Computed values

At the LDA level, CdMn2TiO6 (R3) shows a net spin moment of 0.80 Bohr magnetons per atom.

At the HSE06 level, InGaB2N4 (I-42m) (at 3 GPa) shows a computed E_gap of 3.37 eV.

At the HSE06 level, BeZn2S3 (Imm2) (at a pressure of 6 GPa) shows a computed minimum direct band gap of 4.246 eV.

At the r2SCAN+D3(BJ) level, ordered Al0.75Ga0.25P (Amm2) shows a computed E_gap of 1.61 eV.

According to r²SCAN, Y2Pt2Sn (Immm) has a volume per atom of 21.9 Å^3/atom.

According to HSE06, SrLaAg2Pb2 (P-3m1) has an electronic DOS in a window of about ±0.2 eV centered on the Fermi energy of 0.344 states/eV per atom.

At the GGA-PBEsol level, ScAlN2 (Pmm2) shows a ρ_calc of 4.225 g/cm^3, an average distance from each atom to its closest neighbor of 2.087 angstrom, a length of lattice vector a of 3.006 angstrom, a length of lattice vector b of 4.350 angstrom, a unit-cell edge length c of 9.010 angstrom and an average distance from the Al site to its 6 nearest neighbors of 2.107 angstrom.

At the GGA-PBEsol level, NbCoCu4 (F-43m) shows a polycrystalline Poisson's ratio ν (Hill average) of 0.327, an isotropic aggregate V_P of 5.717 km s⁻¹, a transverse wave speed c_T in a polycrystalline solid of 2.897 km s⁻¹ and an elastic-constant Debye temperature T_D of 420.9 K.

According to HSE06, Cd2Sn2AsP2Sb (C2) has a heat of formation of -0.13 eV per atom.

According to r²SCAN, Au4Sc (I4/m) has a phonon-limited in-plane resistivity ρ_ab at 300 K of 11.06 uOhm cm, a phonon-limited resistivity along the c axis at 300 K of 11.23 uOhm cm, a total EPC strength λ of 0.214 and an electron mean free path at 300 K of 15.92 nm.

At the r2SCAN+rVV10 level, HfNbVN3 (P312) shows a net spin moment of 0.17 Bohr magnetons per atom.

At the r²SCAN level, TiFe2Si (Fm-3m) shows a volume per atom of 11.2 Å^3/atom.